Simulation summary

a-InGaZnO₄ (cooling rate 270 K/ps), O atom (of a hydroxyl; neighbours Ga at 1.97 Å (which has 5 O), In at 2.22 Å (6 O), In at 2.48 Å (6 O); H at 0.978 Å; 0.98 Å from the defect) at an O vacancy holding two H (charge +2; as one H on metal and a hydroxyl; the missing O was bonded to 2 In and 2 Zn; nearest metals Zn at 1.7 Å, Zn at 1.9 Å, In at 2.9 Å, In at 3.4 Å and Ga at 3.5 Å) / r²SCAN (remark: such values missed their lab check; a learned potential made the glass; includes a lasting rearrangement of the glass) / ¹⁷O quadrupole coupling C_Q (eQV_zz/h): -5.62 MHz / quadrupole asymmetry parameter η: 0.32
amorphous In-Ga-Zn oxide (In:Ga:Zn = 2:1:1), O atom (bonded to 1 In, 1 Ga and 2 Zn; 2.97 Å from the defect) at an O vacancy holding two H (charge +2; as one H on metal and a hydroxyl; the missing O was bonded to 4 In; nearest metals In at 2.0 Å, In at 2.3 Å, In at 2.4 Å, In at 2.7 Å and In at 3.6 Å) / HSE06 on r²SCAN geometries (remark: such values missed their lab check; a learned potential made the glass) / ¹⁷O quadrupole coupling C_Q (eQV_zz/h): 3.15 MHz